DFT results

tetragonal CrSb₅Zr₁₀ (space group #97), uniaxial strain ∥ [110]: +2% by DFT (PBEsol) -> density of electronic states g(E) within roughly 0.4 eV on either side of the Fermi level 0.845 states/eV per atom, strain energy per atom 5.036 meV atom⁻¹, σ (uniaxial, tension positive) 3.856 GPa
tetragonal Ag₂Cd₃Cu₇ (space group #115) by WC (remark: doubtful) -> density of electronic states g(E) within roughly 0.4 eV on either side of the Fermi level 0.308 states/eV per atom
RuCo2NiSi8 (space group C2/m) by DFT (PBEsol) (remark: doubtful: the average over energy may be far from the value at the Fermi level itself, and can even change the other way) -> density of electronic states g(E) within roughly 0.4 eV on either side of the Fermi level 0.371 states/eV per atom
tetragonal CuO₈Sn₇ (space group #107) by PBE+D3(BJ) -> density of electronic states g(E) within roughly 0.4 eV on either side of the Fermi level 0.138 states/eV per atom
Mo3NbS8 (space group Pmm2) by LAK -> density of electronic states g(E) within roughly 0.4 eV on either side of the Fermi level 0.222 states/eV per atom
orthorhombic Ge₃PbSi₂ (space group #21), (010) in-plane biaxial strain of -1.5% by DFT (PBEsol) -> density of electronic states g(E) within roughly 0.4 eV on either side of the Fermi level 0.083 states/eV per atom
spinel lithium manganate by r2SCAN meta-GGA -> density of electronic states g(E) within roughly 0.4 eV on either side of the Fermi level 0.306 states/eV per atom, spin polarization near the Fermi level -76.58 %, highest spin moment of any atom 2.414 μB
monoclinic C₄Cr₃NbTa₄ (space group #6), +5.4% shear deformation between [001] and [010] by DFT (PBEsol) -> density of electronic states g(E) within roughly 0.4 eV on either side of the Fermi level 0.551 states/eV per atom, strain energy per atom 18.79 meV atom⁻¹, τ_shear 9.144 GPa